Ti-Co-Rh-Cu compound TiCoRhCu (F-43m, No. 216) by PBEsol => density of states within about 0.2 eV of the Fermi level 1.102 states/eV per atom, mean Fermi velocity 2.006 10⁵ m/s, spin polarisation near the Fermi level -46.68 %, largest spin moment on one atom 0.538 μB
D019 Fe3Sn (P63/mmc, No. 194), ε = +1% along [1-100], all other strain components zero by PBEsol => lowest optical phonon at the zone centre (negative if imaginary) 106.7 cm⁻¹
CdHg3SeTe3 (Amm2, No. 38) by Stillinger-Weber (force field) => shear modulus (Hill average) 17.04 GPa, Young's modulus (Hill average) 45.35 GPa, Poisson's ratio (Hill average) 0.331, longitudinal speed of sound in a polycrystal 2.983 km/s, transverse speed of sound in a polycrystal 1.500 km/s, elastic Debye temperature 157.3 K
B2NP (I-42d) by GFN1-xTB (tight binding) => transverse speed of sound in a polycrystal 8.025 km/s, elastic Debye temperature 1280 K